Calculations on dissociation of adsorbed C2H2 into adsorbed CHC and an adsorbed H atom on Si-terminated MnP-type RhSi(011) (axes b < a < c) with r²SCAN+rVV10//rev-vdW-DF2 (remark: the same calculation in rev-vdW-DF2 missed its lab check) yield an activation energy (E_a) relative to the adsorbed reactant state of 1.28 eV and an energy of the activated complex relative to the reactant in the gas phase of -1.12 eV. With scalar-relativistic r²SCAN, we obtain for an isolated pair of neutral Kr and Pb atoms (lowest electronic state found, spin-unrestricted) a net number of unpaired electrons at 0.8 Å of 2, a net number of unpaired electrons at 0.9 Å of 2, a net number of unpaired electrons at 1 Å of 2, a net number of unpaired electrons at 1.1 Å of 2, a net number of unpaired electrons at 1.2 Å of 2 and a net number of unpaired electrons at 1.3 Å of 2. With ωB97M-V//ωB97X-D3(BJ), we obtain for the reactant complex of the gas-phase abstraction Ir(EtCp)(chd) + OH → Ir(cyclo[CH2CHCHCHCHCH])(EtCp) + H2O (doublet; chd: 1,3-cyclohexadiene) (remark: not checked against measurements) an enthalpy relative to the separated reactants at 298 K of -117.8 kJ mol⁻¹. With ωB97M-V//ωB97X-D3(BJ), we obtain for the gas-phase dissociative electron attachment e⁻ + CoO → Co⁻ + O (remark: not checked against measurements; unsure, as CCSD(T) disagrees) a thermodynamic threshold energy at 0 K of 3.06 eV. Calculations on a Se atom (bonded to 2 H, and to Cu of the surface) of intact adsorbed H2Se on adsorbate-free Cu (111) facet (surface coverage 1.14 nm⁻²) with r²SCAN on r²SCAN+rVV10 geometries yield a Q_Bader of Se (ground state) of 0.22 e, a Bader charge of Se with the core hole (hole charge included) of 0.14 e and an increase in the adsorbate's Bader electron population with the core hole (an overestimate of the charge transfer) of 0.69. Calculations on CsCl-type IrAl(110) with 7.9 F atoms/nm², randomly deposited and annealed (2-sample average, 101 Å² lateral cell) with LAK + Boltzmann transport (remark: the same calculation in r2SCAN missed its lab check on pure metals; a wider cell would probably scatter more) yield a degree of diffuse electron scattering, 1 - p (0 when purely specular) of 0.468, a current-direction-averaged slope of film resistivity versus inverse thickness per surface, thick-film limit of 22.82 μΩ cm nm, a surface-scattering contribution to the resistivity–thickness product per surface, thick-film limit, current along [001] of 14.86 μΩ cm nm and a surface-scattering contribution to the resistivity–thickness product per surface, thick-film limit, current along [1-10] of 31.04 μΩ cm nm. With ωB97M-V/SMD//B3LYP-D4, we obtain for the aqueous cleavage of the Ga-O bond of Ga(OH)2(H2O)-OSi(OH)3 (a cluster model of a silicate of Ga) by water (hydrolytic cleavage in neat water with 3 additional explicit waters) (remark: this method missed its lab check; no saddle was found, so a constrained structure stands in for it; includes the metal's uptake of water; the metal may hold too few waters; forms with a further bridge, which can be much lower, were left out) an electronic energy of the Ga–O bond-breaking TS with respect to the isolated reactants of -38.4 kJ mol⁻¹. With LAK on r²SCAN geometries, we obtain for an O atom (bonded to 1 In, 1 Ga and 1 Zn; 3.31 Å from the defect) at an O vacancy (charge 0; the missing O was bonded to 1 In and 3 Zn; nearest metals Zn at 1.6 Å, In at 1.6 Å, Zn at 2.3 Å, Zn at 3.0 Å and Zn at 3.1 Å) in low-density amorphous InGaZnO4 (4.75 g/cm³) (remark: such values missed their lab check; a learned potential made the glass; includes a lasting rearrangement of the glass) a C_Q (e²qQ/h) of ¹⁷O of 4.11 MHz. With r²SCAN+rVV10, we obtain for a freestanding (101)-oriented HfO2 thin film 8 cation layers thick, cut from the ferroelectric orthorhombic Pca2_1 phase (polar axis c, in-plane lattice relaxed, with areas as cut, with 1 × (OH⁻ added on the positive face and H⁺ added on the negative face) per 36 Å² cell) (remark: not checked against measurements) an out-of-plane distance between metal-ion layers 7 and 8, numbered from the positively poled face of 1.632 Å. With PBEsol, we obtain for a complex of an yttrium atom occupying an indium lattice site and a vacancy on the indium sublattice (YIn–VIn) in bixbyite In2O3 [Ia-3, cubic] (most stable configuration on the diffusion path) (remark: a rival form or path lies close; not checked against measurements) a minimum principal component of the elastic dipole tensor, charge state -3, Fermi level at the valence band maximum (positive for expansion) of 9.0 eV, an intermediate principal double-force moment of the defect (elastic dipole, positive = expansive), charge -3, Fermi level at the top of the valence band of 11.4 eV and a largest eigenvalue of the defect force-dipole tensor at charge -3, with the Fermi level at the valence band edge (positive when the defect expands the lattice) of 15.5 eV. With r²SCAN+rVV10, we obtain for the reaction Si-O + NH3 → Si-NH2 + H-O of one molecule with one Si-O bond in organosilicate glass (SiCOH) with 25% of its bridges as Si-CH2-Si (Si32C16O48H32 model) (lowest obtained in a survey of bonds of the same type) (remark: this method missed its lab check on reaction energies; the glass is a bond-switching model) an energy of reaction from the separated gas molecule and glass, negative when energetically favored of 0.15 eV. Calculations on the reaction O-[C5H13O2Si]* + HfCl4 → O-HfCl3* + [C5H13O2Si]Cl at a full inhibitor layer of trimethoxy(propyl)silane (bound by Si(nPr)(OMe)3 + H* → SiC5H13O2* + CH4O; 2.8 per nm²), less one molecule per cell, on a-SiO2 with an OH site density of 4.1 sites/nm² (supercell area 1.45 nm², p_gas = 10 Pa) with transition-state theory on HSE06-D3(BJ)//r²SCAN+rVV10 (remark: not checked against measurements; an unconfirmed saddle; one patch of a glass that a learned potential made; the separated products may be too high; the slab has a lower form; with estimated vibrations) yield a log10 of the site-normalised net rate (s⁻¹) at 150 °C, parallel reactions not considered of -14.1, a log10 of the site-normalised net rate (s⁻¹) at 250 °C, parallel reactions not considered of -9.4 and a log10 of the site-normalised net rate (s⁻¹) at 350 °C, parallel reactions not considered of -7.8. With r²SCAN+rVV10, we obtain for a free-standing (010) film of 6 cation layers cut from monoclinic (P21/c) ZrO2 (with 1 HCl taken up on each face per 27 Å² cell) (remark: not checked against measurements) an E_surf (mean of both faces, relative to the crystal and free HCl at 0 K) of 0.82 J/m2, an E − E_ref (ref.: bulk monoclinic P21/c with isolated HCl at 0 K) of 229.4 meV per cation and a total-energy change on adsorption per HCl added to the pristine slab (negative if stabilizing) of -1.303 eV. Calculations on the reaction MoHCp(CO)3* → MoHCp(CO)2* + CO* on Mo(110) with rev-vdW-DF2 (remark: it probably has a faster way to split) yield a Mo-C bond length in the transition state (breaking bond) of 2.45 Å, a magnitude of the imaginary frequency at the transition state in the rigid-slab approximation of 108 1/cm, a net Bader charge of the adsorbate at the transition state of -2.81 e and a ZPVE correction to the forward barrier height of 0.00 eV. Calculations on an O vacancy (charge +1; the missing O was bonded to 1 In, 1 Ga and 2 Zn; nearest metals Zn at 1.7 Å, Zn at 2.0 Å, In at 2.3 Å, Ga at 2.9 Å and Ga at 3.7 Å) in amorphous phase of In-Ga-Zn-O with 1:1:2 cation stoichiometry with HSE06 on r²SCAN geometries (remark: not checked against measurements; a learned potential made the glass; this form is never the stable one in HSE06) yield a standard deviation of the full EPR spectrum due to In, Ga and H hyperfine splittings of 16.2 mT, a standard deviation of the full EPR spectrum due to In, Ga and H hyperfine splittings excluding the largest-contributing nucleus of 11.7 mT and a spin participation ratio (as a fraction of a cell of about 160 atoms) of 0.051. With PBE0-D3(BJ)//ωB97X-D3(BJ), we obtain for dissociative electron attachment to gas-phase As(NCO)3 forming NCO⁻ and As(NCO)2 (remark: not checked against measurements) a thermodynamic threshold energy at 0 K of -0.18 eV. With PBE0-D3(BJ)//ωB97X-D3(BJ), we obtain for the gas-phase reaction e + Co(CO)2(NO)(NH3) → CO⁺ + Co(CO)(NO)(NH3) + 2e (remark: not checked against measurements) a thermodynamic threshold energy at 0 K of 15.25 eV. With rev-vdW-DF2, we obtain for SiH2SiH2 on Ni/Si-terminated NiSi(111) a nearest surface Ni distance from adsorbate Si of 2.33 Å, a shortest bond from adsorbate Si to surface Si of 2.33 Å, a longest Si–H bond in the adsorbed species of 1.50 Å and a d(Si–Si) in the adsorbate of 2.53 Å. With RPBE, we obtain for the O interstitial solute at the 77° (9 -5 -4 -3)/(-3 8 -5 -7) asymmetric GB in hcp-Ru (116 sites prescreened with a machine-learned potential, this one at rank 98 from the most stable, 1.09 solute atoms per square nanometre) (remark: not checked against measurements; may depend on the cell's size) a binding energy relative to the solute's most stable bulk Ru site, negative when bound of -0.20 eV. Calculations on NO adsorbed on the Ir (211) facet with rev-vdW-DF2 (remark: this method missed its lab check on binding energies) yield a harmonic Gibbs free energy of adsorption at 10 Pa and 200 °C of -1.74 eV, a harmonic Gibbs free energy of adsorption at 10 Pa and 300 °C of -1.50 eV and a harmonic Gibbs free energy of adsorption at 10 Pa and 400 °C of -1.27 eV. With B2GP-PLYP-D3(BJ)//ωB97X-D3(BJ), we obtain for the gas-phase ion-pair formation e⁻ + GaMe2(SMe) → GaMe2⁺ + SMe⁻ + e⁻ (remark: not checked against measurements) a thermodynamic threshold energy at 0 K of 7.74 eV. With PBEsol, we obtain for TlCu4Se3 [P4/mmm] (r2SCAN structure) a ρ₀λ product along a (constant mean free path approximation) of 22.5 ×10⁻¹⁶ Ω m², a (ρ₀λ)_c, constant mean free path of 98.2 ×10⁻¹⁶ Ω m² and a resistivity-mean free path product ρλ in the constant-λ approximation (from the orientationally averaged conductivity) of 30.3 ×10⁻¹⁶ Ω m². With r²SCAN + transition-state theory with a kT/h prefactor, we obtain for the Si2N• dangling-bond center near the nitrided SiO2/Si(110) interface (0.3 Å into the amorphous SiO2 from interface 2, total charge +1, reaction: N-H → bare N + H in a nearby bond) (remark: one path at one site in one model; a carrier stays in the bands, so the reacting atoms have another charge; not checked against measurements) a log₁₀ of the forward reaction rate (s⁻¹) including zero-point energy at 125 °C of -23.2, a log₁₀ of the forward reaction rate (s⁻¹) including zero-point energy at 400 °C of -8.2, a log10 k_r (s⁻¹, ZPE-corrected, T = 125 °C) of 1.5 and a log10 k_r (s⁻¹, ZPE-corrected, T = 400 °C) of 6.4. With optB88-vdW//rev-vdW-DF2, we obtain for AlF2 adsorbed on the W (110) facet (remark: the same calculation in rev-vdW-DF2 missed its lab check) a formation energy with Al(s), HF(g) and H2(g) as reference states of -4.27 eV.